* FeCrTeO6 (P42nm): DFT-HSE06 computed bandgap 2.81 eV
* ScNiCu (Imma), (001) surface, no spin: DFT-r2SCAN surface energy 1.81 J m⁻²
* Fe3Co (P4/mmm): DFT-r2SCAN largest local moment 2.87 Bohr magnetons, spontaneous magnetization 2.49 T, magnitude of the spin polarisation P at the Fermi energy 17 %, energy change from FM to the most stable non-FM ordering 220 meV per magnetic atom; vs experiment: Fe3Co (phase not stated): saturation magnetisation = 2.504 T (298 K)
* Ca8Pt6BNF48 (R-3), without spin polarization: r2SCAN0 computed smallest direct band-gap energy E_g,dir 5.97 eV, mass per unit volume 4.49 g cm⁻³
* CdGe2O5 (P-1): r2SCAN for the defects, against the other code's G0W0 band edges p-type Fermi-level pinning energy relative to the G₀W₀ valence band maximum 1.84 eV, n-type pinning energy below the G0W0 conduction band minimum -0.57 eV
* GaAl3N4 (Pm), (010)-oriented surface: r2SCAN+rVV10 surface energy 2.58 J m⁻²
* BiTaO4 (Pbcn), (110)-oriented surface: r2SCAN+rVV10 semi-local DFT electron affinity (EA) 2.68 eV, VBM depth below vacuum (semi-local functional) 5.98 eV
* FeCo4Ni4 (I4/mmm): DFT-r2SCAN mass per unit volume 9.06 g cm⁻³, energy relative to competing phases 51 meV atom⁻¹, energy of cohesion 4.68 eV per atom, electronic density of states at the Fermi level N(E_F) 0.97 per eV per atom
* Bi12CuIn3O28 (C2), (11-1)-oriented surface: DFT-r2SCAN surface energy 0.63 J m⁻²
* La3Nb8O24 (C2/m): DFT-r2SCAN heat of formation -3.15 eV per atom
* Ba24TiNb15O64 (R3m): DFT-HSE06 computed bandgap 0.00 eV
* Be8GeSi7As4P12 (P1): DFT-HSE06 mean atomic volume 17.2 A^3/atom
* Ca2Zn5Ge (Cmcm): r2SCAN+rVV10 mass per unit volume 5.26 g cm⁻³, energy relative to competing phases 40 meV atom⁻¹, energy of cohesion 2.48 eV per atom, electronic density of states at the Fermi level N(E_F) 0.51 per eV per atom
* GaAlBi2 (I-42d): r2SCAN+rVV10 equilibrium crystal shape (ECS) elongation 1.05, flatness of the minimum-surface-energy crystal shape 1, Wulff-shape surface energy Σγ_hkl A_hkl/ΣA_hkl 0.565 J m⁻², E_f of a 5 nm nanoparticle 0.162 eV per atom, degree of sphericity of the equilibrium crystal habit 0.94
* Na2AuSb (Cmcm): r2SCANh computed smallest direct band-gap energy E_g,dir 0.94 eV, computed band gap in the presence of spin-orbit coupling 0.74 eV, mass per unit volume 5.90 g cm⁻³, energy relative to competing phases -56 meV atom⁻¹
* ZrMnGe (P-62m): DFT-r2SCAN mean formation energy of a set of vacancies 2.21 eV
* La11ScIn8Ga12O48 (C2): r2SCANh net magnetic moment μ 0.00 Bohr magnetons per atom
* Ce2Ni3Si5 (Ibam): DFT-r2SCAN mean atomic volume 15.6 A^3/atom
* DyZnPO (R-3m): an optimally tuned hybrid (remark: 4f levels left out) computed bandgap 2.09 eV
* HfNb3C4 (Pm-3m), O at infinite dilution: DFT-r2SCAN C-site substitutional solution enthalpy of O -3.51 eV, enthalpy of solution of O substituting for C at the solubility limit 1.08 eV, misfit volume of substitutional oxygen on the carbon sublattice 1.0 Å³
* BaAgZn (P63/mmc), (0001)-oriented surface: DFT-r2SCAN surface energy 0.62 J m⁻²
* CuInSiTe4 (I-4), neutral Te vacancy defect (Vac_Te), Te-rich limit: DFT-r2SCAN E_f 1.89 eV
* Ga4Cr2O9 (P-3c1): r2SCAN+U bulk elastic modulus 235 GPa
* Ti3NbPb2C2 (P3m1): DFT-r2SCAN shear modulus μ 67 GPa, Young's modulus (Y) 171 GPa